Computed values

Task: estimate the AM05 result for InB$_{3}$N$_{2}$Sb$_{2}$ (P$\bar{4}$m2).
Answer: density of states within about 0.2 eV of the Fermi level 0.162 states/eV per atom

Q: What does PBEsol give for Pt2Mo-type VNi$_{2}$?
A: The density of states within about 0.2 eV of the Fermi level is 0.845 states/eV per atom, the mean Fermi velocity is 3.529 10⁵ m/s, the Drude plasma energy (mean over directions) is 5.383 eV and the resistivity times mean free path, ρλ (mean over directions) is 6.740 10⁻¹⁶ Ω m².

Task: estimate the MS1 result for LaNiSi$_{2}$ (R$\bar{3}$m).
Answer: density of states within about 0.2 eV of the Fermi level 0.380 states/eV per atom and mean Fermi velocity 5.628 10⁵ m/s

Task: estimate the HISS result for WNi2 (Immm).
Answer: density of states within about 0.2 eV of the Fermi level 0.364 states/eV per atom, mean Fermi velocity 6.735 10⁵ m/s, shear modulus (Hill average) 123.5 GPa, Young's modulus (Hill average) 325.4 GPa, Poisson's ratio (Hill average) 0.317 and longitudinal speed of sound in a polycrystal 5.729 km/s